{"compound": "Cs2Tl5SbF10", "space_group": "Cm", "method": "r2SCAN+rVV10", "total magnetic moment per atom [Bohr magnetons per atom]": 0.00}